We ran harmonic transition-state theory on optB88-vdW//rev-vdW-DF2 on the reaction MeCpH* → (MeCp)* + H* on Ru(0001) (MeCpH: 1-methylcyclopentadiene) (remark: the same calculation in rev-vdW-DF2 missed its lab check on barriers) and found that its log10 of the rate constant of the forward reaction in s⁻¹ at 200 °C is 11.1, its log10 of the rate constant of the forward reaction in s⁻¹ at 300 °C is 11.5, its log10 of the rate constant of the forward reaction in s⁻¹ at 400 °C is 11.8, its common logarithm of the rate constant of the back reaction in s⁻¹ per site, at 300 °C and unit coverages is 4.6 and its log10 of the reactive sticking probability at 300 °C is 0.0.
When the reaction RhO* → Rh* + O* on Rh(211) is calculated with harmonic transition-state theory on optB88-vdW//rev-vdW-DF2 (remark: the same calculation in rev-vdW-DF2 missed its lab check on barriers), the log10 of the rate constant of the forward reaction in s⁻¹ at 200 °C is 6.4, the log10 of the rate constant of the forward reaction in s⁻¹ at 300 °C is 7.5, the log10 of the rate constant of the forward reaction in s⁻¹ at 400 °C is 8.3 and the common logarithm of the rate constant of the back reaction in s⁻¹ per site, at 300 °C and unit coverages is 8.4.
When AlH(CH3)2* -> Al(CH3)2* + H* on γ-TiAl(110) with Al termination is calculated with harmonic transition-state theory on r2SCAN+rVV10//rev-vdW-DF2 (remark: the same calculation in rev-vdW-DF2 missed its lab check on barriers; the slab's lower magnetic state isn't used; further bonds break past the saddle), the log10 of the rate constant of the forward reaction in s⁻¹ at 200 °C is 13.0, the log10 of the rate constant of the forward reaction in s⁻¹ at 300 °C is 13.1, the log10 of the rate constant of the forward reaction in s⁻¹ at 400 °C is 13.1, the common logarithm of the rate constant of the back reaction in s⁻¹ per site, at 300 °C and unit coverages is 10.6 and the log10 of the reactive sticking probability at 300 °C is 0.0.
We ran harmonic transition-state theory on RPBE//rev-vdW-DF2 on SiHF* dissociation to SiH* + F* on Si-terminated PtSi(011) (cell axes ordered b < a < c) and found that its log10 of the rate constant of the forward reaction in s⁻¹ at 200 °C is 4.4, its log10 of the rate constant of the forward reaction in s⁻¹ at 300 °C is 5.8, its log10 of the rate constant of the forward reaction in s⁻¹ at 400 °C is 6.8 and its common logarithm of the rate constant of the back reaction in s⁻¹ per site, at 300 °C and unit coverages is 2.7.
When CH3CCH(a) → CH3C(a) + CH(a), NiAl(110), Al/Ni termination is calculated with harmonic transition-state theory on r2SCAN+rVV10//rev-vdW-DF2 (remark: the same calculation in rev-vdW-DF2 missed its lab check on barriers), the log10 of the rate constant of the forward reaction in s⁻¹ at 200 °C is -4.3, the log10 of the rate constant of the forward reaction in s⁻¹ at 300 °C is -1.3, the log10 of the rate constant of the forward reaction in s⁻¹ at 400 °C is 0.9, the common logarithm of the rate constant of the back reaction in s⁻¹ per site, at 300 °C and unit coverages is 4.2 and the log10 of the reactive sticking probability at 300 °C is 0.0.
We ran harmonic transition-state theory on RPBE//rev-vdW-DF2 on oxygen loss from adsorbed MoOCl2 (MoOCl2* → MoCl2* + O*) on the Mo/Si-terminated (110) slab of tetragonal MoSi2 and found that its log10 of the rate constant of the forward reaction in s⁻¹ at 200 °C is 6.4, its log10 of the rate constant of the forward reaction in s⁻¹ at 300 °C is 7.6, its log10 of the rate constant of the forward reaction in s⁻¹ at 400 °C is 8.5 and its common logarithm of the rate constant of the back reaction in s⁻¹ per site, at 300 °C and unit coverages is 6.6.
When the MoF6 + B → MoF5 + BF reaction with all species adsorbed on Mo(110) is calculated with harmonic transition-state theory on rev-vdW-DF2 (remark: this method missed its lab check on barriers; an adsorbed state has a lower form, perhaps behind a barrier; further bonds break past the saddle), the log10 of the forward rate coefficient in s⁻¹ per surface site at 200 °C, for unit coverages of the reactants is 4.0, the log10 of the forward rate coefficient in s⁻¹ per surface site at 300 °C, for unit coverages of the reactants is 5.7 and the log10 of the forward rate coefficient in s⁻¹ per surface site at 400 °C, for unit coverages of the reactants is 6.8.
We ran harmonic transition-state theory on r2SCAN+rVV10//rev-vdW-DF2 on the reaction Cu(hfac)2* → Cu(hfac)* + hfac* on Al-terminated θ-CuAl2(001) precovered with 1.1 hfac per nm² (1.83 nm² cell, hfac: hexafluoroacetylacetonate) (remark: the same calculation in rev-vdW-DF2 missed its lab check on clean surfaces' barriers; the surface itself rearranges; the layer rearranges into a higher form than its reference, and a lower one may exist; only an estimate, as no saddle converged; may be too fast, as any rise to the separated fragments isn't counted) and found that its log10 of the rate constant of the forward reaction in s⁻¹ at 200 °C is 11.6, its log10 of the rate constant of the forward reaction in s⁻¹ at 300 °C is 11.8 and its log10 of the rate constant of the forward reaction in s⁻¹ at 400 °C is 11.8.
We ran harmonic transition-state theory on RPBE//rev-vdW-DF2 on decomposition of surface-bound Cu(CH3C(O)CHC(CH2)O) to adsorbed Cu and adsorbed CH3C(O)CHC(CH2)O on copper (111) and found that its log10 of the rate constant of the forward reaction in s⁻¹ at 200 °C is 5.7, its log10 of the rate constant of the forward reaction in s⁻¹ at 300 °C is 7.0, its log10 of the rate constant of the forward reaction in s⁻¹ at 400 °C is 7.8 and its common logarithm of the rate constant of the back reaction in s⁻¹ per site, at 300 °C and unit coverages is 11.8.
When CH2C(a) → CHC(a) + H(a) on the Ir(111) surface with a preadsorbed iodine density of 3.9 atoms/nm² (A = 1.03 nm²) is calculated with harmonic transition-state theory on optB88-vdW//rev-vdW-DF2 (remark: the same calculation in rev-vdW-DF2 missed its lab check on clean surfaces' barriers), the log10 of the rate constant of the forward reaction in s⁻¹ at 200 °C is -1.5, the log10 of the rate constant of the forward reaction in s⁻¹ at 300 °C is 1.1, the log10 of the rate constant of the forward reaction in s⁻¹ at 400 °C is 3.0 and the common logarithm of the rate constant of the back reaction in s⁻¹ per site, at 300 °C and unit coverages is 7.5.
When the reaction BBB* → B2* + B* on Co/Si-terminated CoSi(100) is calculated with harmonic transition-state theory on optB88-vdW//rev-vdW-DF2 (remark: the same calculation in rev-vdW-DF2 missed its lab check on barriers; the surface itself rearranges; an adsorbed atom has sunk below the surface; the saddle has no imaginary mode on a rigid slab), the log10 of the rate constant of the forward reaction in s⁻¹ at 200 °C is 3.9, the log10 of the rate constant of the forward reaction in s⁻¹ at 300 °C is 5.5 and the log10 of the rate constant of the forward reaction in s⁻¹ at 400 °C is 6.7.
We ran harmonic transition-state theory on rev-vdW-DF2 on H atom transfer from adsorbed AlH(CH3O) to the Al-terminated Al3Ta(110) surface, leaving Al(CH3O)* (remark: this method missed its lab check on barriers; the saddle is mainly another motion than the bond's breaking) and found that its log10 of the rate constant of the forward reaction in s⁻¹ at 200 °C is 4.1, its log10 of the rate constant of the forward reaction in s⁻¹ at 300 °C is 5.7, its log10 of the rate constant of the forward reaction in s⁻¹ at 400 °C is 6.8 and its common logarithm of the rate constant of the back reaction in s⁻¹ per site, at 300 °C and unit coverages is 13.1.